First-principles data

## CN|Ge4|Br at −0.5% strain with 20×10¹² electrons per cm²
VASP (PBE, rigid bands) results
Stark-effect gap shift ΔE<sub>g</sub>: -39 meV

## SiO<sub>2</sub>(0.7 nm)/HfO<sub>2</sub>(1.8 nm)/TiN heterostructure having 1 Al and 2 Zr in its capping plane, 3 atom(s) missing from its oxygen plane, 4 missing from its contact plane and 4 O incorporated in its second plane
VASP (PBE) results
threshold voltage (Vt): -0.534 V
base-10 logarithm of the gate leakage current density: -0.371 A/cm²
effective work function φ<sub>eff</sub>: 3.67 eV